First-principles data

rock salt Al0.75Sc0.25N with Zr on 12.5% of the cation sites and compensating vacancies on 4.17% of the cation sites, stress-free, one quasi-random Al28Sc12Zr6N48 cell | HSE06 on r²SCAN+rVV10 geometries (remark: the same calculation in r2SCAN+rVV10 missed its lab check) | energy relative to the wurtzite phase: 78.8 meV per formula unit
Ga vacancy with added 2 H near the interface of amorphous SiO2 on amorphous InGaZnO4 (model 2), 2.4 Å deep in a-InGaZnO4, measured from interface 1 | TASK (remark: one site in one model; one charge is only metastable; includes a wider rearrangement of the stack; the same calculation in HSE06 missed its lab check) | (0/-1) charge transition level above the a-InGaZnO4 VBM: -0.17 eV
gaseous SbCl2, name: antimony dichloride | B2GP-PLYP-D3(BJ)//ωB97X-D3(BJ) (remark: not checked against measurements; a ground state's spin is unsure) | adiabatic electron affinity EA_ad: 1.82 eV | vertical detachment energy (VDE) of the anion: 1.91 eV
Cp-to-CHCHCHCHCH conversion on Mo(110) (both species adsorbed) | r²SCAN+rVV10//rev-vdW-DF2 (remark: not checked against measurements) | surface reaction energy ΔE, each adsorbate in its own cell: -0.61 eV
the gas-phase dissociation SeBr(NH2)⁻ (in loosely held pieces) → Se(NH2) + Br⁻ | ωB97M-V//ωB97X-D3(BJ) (remark: not checked against measurements) | energy of dissociation at 0 K: 0.63 eV
(Ga, Ta):Hf0.5Zr0.5O2, antipolar orthorhombic Pbca, Ga/(all cations) = 6.25%, Ta/(all cations) = 6.25%, fully relaxed Hf14Zr14Ga2Ta2O64 supercell, one special quasi-random structure | DFT-r2SCAN (remark: not checked against measurements) | energy relative to the polar orthorhombic Pca2_1 phase: 5.9 meV per formula unit
dissociation of WO(N(CH3)2)* into W(N(CH3)2)* and O* on the W(110) surface | harmonic transition-state theory on RPBE//rev-vdW-DF2 | log10(k_1/s⁻¹), forward step, T = 200 °C: -0.8 | log10(k_1/s⁻¹), forward step, T = 300 °C: 1.7 | log10(k_1/s⁻¹), forward step, T = 400 °C: 3.4 | log10 of the reverse rate constant in s⁻¹ at 300 °C, per site at unit coverages: 5.7
O_i in a-InGaZnO4 | DFT-HSE06 (remark: a learned potential made the glass; not checked against measurements, and a related check on crystals missed) | σ of ε(0/-2) over sites: 0.21 eV | standard deviation σ of the site-resolved (0/-2) charge-state transition levels referenced to the valence-band maximum: 0.25 eV
Mo(CO)6 adsorbed on Si(100)-(2×1), with one Cl on each dimer atom, coverage 0.85 per nm², intact | RPA@PBEsol//r²SCAN+rVV10 (remark: not checked against measurements) | adsorption energy (negative if bound): -0.28 eV
gas-phase dissociation AlMe(OMe)2 → Al(OMe)2 + CH3 | PBE0-D3(BJ)//ωB97X-D3(BJ) (remark: not checked against measurements) | BDE(0 K): 3.46 eV
dissociation of adsorbed CH3CH(CH3)N into adsorbed CH3C(CH3)N and H on the Ni/Si-terminated NiSi(111) surface | optB88-vdW//rev-vdW-DF2 (remark: not checked against measurements) | surface reaction energy ΔE, each adsorbate in its own cell: -0.07 eV
molybdenum disilicide in I4/mmm, No. 139, (001) facet, outer planes as cut: Mo/Si/Si/Mo at depths of 0.0/1.3/2.6/3.9 Å, axes: 3.2 × 3.2 × 7.9 Å | rev-vdW-DF2 (remark: not checked against measurements) | electron work function: 4.19 eV [experiment: MoSi2 (I4/mmm): work function = 4.5 eV (approximate mid-value of reported values)]
amorphous oxide of In and Ga in the atomic ratio 1:1, Ga atom (bonded to 4 O; 3.15 Å from the defect) at an O vacancy holding one H (charge +1; as H on metal; the missing O was bonded to 3 In; nearest metals In at 2.0 Å, In at 2.1 Å, In at 2.5 Å, Ga at 3.2 Å and In at 3.5 Å) | LAK on r²SCAN geometries (remark: such values missed their lab check; a learned potential made the glass) | ⁷¹Ga quadrupolar coupling constant C_Q: 18.0 MHz
unsupported 10-cation-layer (111) slab cleaved from ferroelectric o-ZrO2 (Pca21), polarized along c, with F⁻ adsorbates on the positive surface and fluorine substituted for oxygen on the negative, each at a coverage of 1 per 46 Å² | r²SCAN+rVV10 (remark: not checked against measurements) | σ_surf along the 7.17 Å cell vector (tension-positive convention): 4.96 N/m | surface stress σ_s perpendicular to the 7.17 Å cell vector (negative if compressive): 3.07 N/m | abs. shear surface stress (along the 7.17 Å cell axis): 0.22 N/m
amorphous indium gallium zinc oxide with an atomic ratio of In:Ga:Zn = 1:3:2, O atom (bonded to 2 Ga and 2 Zn; 2.67 Å from the defect) at an O vacancy holding one H (charge +1; as H on metal; the missing O was bonded to 3 Ga and 1 Zn; nearest metals Ga at 1.8 Å, Ga at 2.2 Å, Ga at 2.3 Å, Zn at 2.3 Å and Ga at 2.9 Å) | DFT-r2SCAN (remark: such values missed their lab check; a learned potential made the glass) | C_Q(¹⁷O): 2.78 MHz | EFG tensor asymmetry: 0.69
Cp overlayer on the (111) face of rhodium, cell cross-section 1.57 nm^2 | r²SCAN+rVV10//rev-vdW-DF2 (remark: not checked against measurements; the slab's lower magnetic state isn't used) | E_f per adsorbate at 0.6 nm⁻² (average, referenced to CH4(g) and H2(g)): 3.98 eV | E_f per adsorbate at 1.3 nm⁻² (average, referenced to CH4(g) and H2(g)): 4.05 eV | E_f per adsorbate at 1.9 nm⁻² (average, referenced to CH4(g) and H2(g)): 4.10 eV | E_f per adsorbate at 2.5 nm⁻² (average, referenced to CH4(g) and H2(g)): 4.16 eV | E_f per adsorbate at 3.2 nm⁻² (average, referenced to CH4(g) and H2(g)): 4.61 eV